Calculated properties

LAK on r²SCAN geometries gives an O atom (bonded to 3 In at 2.04 to 2.14 Å) in a-In–Ga–Zn–O with cation ratio In:Ga:Zn = 3:2:1 (quenched structure 8, no defects) (remark: such values missed their lab check; a learned potential made the glass) a ¹⁷O NMR quadrupolar coupling parameter C_Q of 4.43 MHz.
LAK on r²SCAN geometries predicts that an O atom (of a hydroxyl; neighbours Ga at 1.87 Å (which has 4 O), Ga at 1.88 Å (4 O); H at 1.014 Å; 1.01 Å from the defect) at interstitial H (charge +1; as a hydroxyl; nearest metals Ga at 2.3 Å, Ga at 2.4 Å, Ga at 2.7 Å, Ga at 2.8 Å and In at 2.9 Å) in amorphous indium gallium oxide with an atomic In:Ga ratio of 1:1 (remark: such values missed their lab check; a learned potential made the glass) has a ¹⁷O NMR quadrupolar coupling parameter C_Q of 6.55 MHz and a ηQ of 0.28.
HSE06 on r²SCAN geometries gives an O atom (bonded to 2 Ga and 1 Zn; 2.76 Å from the defect) at interstitial H (charge -1; as a hydroxyl; nearest metals Zn at 2.3 Å, Ga at 2.5 Å, In at 2.7 Å, In at 3.0 Å and Ga at 3.1 Å) in a-In–Ga–Zn–O with cation ratio In:Ga:Zn = 2:3:1 (remark: such values missed their lab check; a learned potential made the glass; it may ionize in a larger cell; metals trap two of the electrons, and in HSE06 such forms are almost never as stable as charge +1; includes a lasting rearrangement of the glass) a ¹⁷O NMR quadrupolar coupling parameter C_Q of 5.19 MHz.
r²SCAN gives an O atom (bonded to 2 In and 1 Zn; to 2 In and 2 Zn without the defect; 2.85 Å from the defect) at interstitial H (charge -1; as H on metal; nearest metals Zn at 1.8 Å, In at 1.9 Å, In at 2.3 Å, Zn at 2.8 Å and Zn at 3.2 Å) in amorphous indium zinc oxide with an atomic In:Zn ratio of 1:2 (remark: such values missed their lab check; a learned potential made the glass; usually not the lowest form at this charge; includes a lasting rearrangement of the glass) a ¹⁷O NMR quadrupolar coupling parameter C_Q of 4.13 MHz and a ηQ of 0.18.
r²SCAN predicts that an O atom (bonded to 2 Ga and 1 Zn; 3.79 Å from the defect) at an O vacancy (charge +2; the missing O was bonded to 1 In, 1 Ga and 1 Zn; nearest metals Zn at 2.5 Å, In at 2.8 Å, Ga at 2.9 Å, Ga at 3.2 Å and Zn at 3.3 Å) in a-In–Ga–Zn–O with cation ratio In:Ga:Zn = 1:2:1 (remark: such values missed their lab check; a learned potential made the glass) has a ¹⁷O NMR quadrupolar coupling parameter C_Q of 5.39 MHz and a ηQ of 0.61.
HSE06 on r²SCAN geometries gives an O atom (bonded to 1 In, 1 Ga and 1 Zn; 3.49 Å from the defect) at an O vacancy with one H 3.6 Å away (charge -1; as H on metal; the missing O was bonded to 3 In; the metals nearest to the vacant site are Ga at 1.7 Å, In at 1.7 Å, In at 2.3 Å, In at 3.1 Å and In at 3.1 Å) in amorphous In-Ga-Zn oxide (In:Ga:Zn = 3:1:1) (remark: such values missed their lab check; a learned potential made the glass; it may ionize in a larger cell; metals trap two of the electrons, and in HSE06 such forms are almost never as stable as charge +1) a ¹⁷O NMR quadrupolar coupling parameter C_Q of 5.48 MHz.
r²SCAN predicts that an O atom (bonded to 3 In; 3.16 Å from the defect) at an O vacancy with one H 2.6 Å away (charge -1; as H on metal; the missing O was bonded to 2 In and 2 Zn; the metals nearest to the vacant site are Zn at 1.6 Å, In at 1.9 Å, In at 2.1 Å, Zn at 2.5 Å and Zn at 3.5 Å) in amorphous In-Ga-Zn oxide (In:Ga:Zn = 2:1:1) (remark: such values missed their lab check; a learned potential made the glass; metals trap two of the electrons, and in HSE06 such forms are almost never as stable as charge +1) has a ¹⁷O NMR quadrupolar coupling parameter C_Q of 4.84 MHz and a ηQ of 0.30.
LAK on r²SCAN geometries predicts that an O atom (bonded to 4 Zn at 1.91 to 2.49 Å) in amorphous gallium zinc oxide with an atomic Ga:Zn ratio of 1:5 (quenched structure 7, no defects) (remark: such values missed their lab check; a learned potential made the glass) has a ¹⁷O NMR quadrupolar coupling parameter C_Q of -4.31 MHz.
r²SCAN with semicore states gives an O atom (bonded to 1 Ga and 3 Zn at 1.85 to 2.31 Å) in amorphous gallium zinc oxide with an atomic Ga:Zn ratio of 1:2 (quenched structure 3, no defects) (remark: such values missed their lab check; a learned potential made the glass) a ¹⁷O NMR quadrupolar coupling parameter C_Q of -3.64 MHz.
HSE06 on r²SCAN geometries gives an O atom (bonded to 3 In; 2.84 Å from the defect) at an O vacancy (charge +2; the missing O was bonded to 4 In; nearest metals In at 2.1 Å, In at 2.4 Å, In at 2.4 Å, In at 2.7 Å and In at 3.6 Å) in amorphous In-Ga-Zn oxide (In:Ga:Zn = 10:1:1) (remark: such values missed their lab check; a learned potential made the glass) a ¹⁷O NMR quadrupolar coupling parameter C_Q of 4.86 MHz.
LAK on r²SCAN geometries predicts that an O atom (bonded to 3 Ga at 1.82 to 2.02 Å) in amorphous indium gallium oxide with an atomic In:Ga ratio of 1:5 (quenched structure 4, no defects) (remark: such values missed their lab check; a learned potential made the glass) has a ¹⁷O NMR quadrupolar coupling parameter C_Q of 3.98 MHz.
LAK on r²SCAN geometries gives an O atom (bonded to 1 In and 2 Ga; 3.69 Å from the defect) at interstitial H (charge -1; as a hydroxyl; nearest metals Ga at 2.4 Å, Ga at 2.5 Å, Ga at 2.7 Å, Ga at 2.8 Å and In at 3.2 Å) in amorphous indium gallium oxide with an atomic In:Ga ratio of 1:2 (remark: such values missed their lab check; a learned potential made the glass; it may ionize in a larger cell; metals trap two of the electrons, and in HSE06 such forms are almost never as stable as charge +1) a ¹⁷O NMR quadrupolar coupling parameter C_Q of 5.31 MHz.
r²SCAN gives an O atom (bonded to 2 Ga and 1 Zn; 3.65 Å from the defect) at interstitial H (charge -1; as a hydroxyl; nearest metals Ga at 2.4 Å, Ga at 2.6 Å, Zn at 2.7 Å, Ga at 3.0 Å and Ga at 3.2 Å) in amorphous gallium zinc oxide with an atomic Ga:Zn ratio of 5:1 (remark: such values missed their lab check; a learned potential made the glass; metals trap two of the electrons; includes a lasting rearrangement of the glass) a ¹⁷O NMR quadrupolar coupling parameter C_Q of 5.43 MHz and a ηQ of 0.77.
r²SCAN with semicore states predicts that an O atom (bonded to 3 In and 1 Ga at 1.83 to 2.45 Å) in amorphous indium gallium oxide with an atomic In:Ga ratio of 2:1 (quenched structure 7, no defects) (remark: such values missed their lab check; a learned potential made the glass) has a ¹⁷O NMR quadrupolar coupling parameter C_Q of 2.82 MHz.
r²SCAN with semicore states gives an O atom (bonded to 3 Ga at 1.87 to 1.89 Å) in a-In–Ga–Zn–O with cation ratio In:Ga:Zn = 1:4:1 (quenched structure 5, no defects) (remark: such values missed their lab check; a learned potential made the glass) a ¹⁷O NMR quadrupolar coupling parameter C_Q of 5.97 MHz.
r²SCAN predicts that an O atom (bonded to 1 In, 1 Ga and 1 Zn; 3.02 Å from the defect) at an O vacancy with one H 2.5 Å away (charge -1; as H on metal; the missing O was bonded to 2 In, 1 Ga and 1 Zn; the metals nearest to the vacant site are In at 1.8 Å, In at 1.9 Å, Ga at 2.3 Å, Zn at 2.5 Å and Zn at 3.7 Å) in a-In–Ga–Zn–O with cation ratio In:Ga:Zn = 1:3:2 (remark: such values missed their lab check; a learned potential made the glass; metals trap two of the electrons, and in HSE06 such forms are almost never as stable as charge +1) has a ¹⁷O NMR quadrupolar coupling parameter C_Q of 5.45 MHz and a ηQ of 0.14.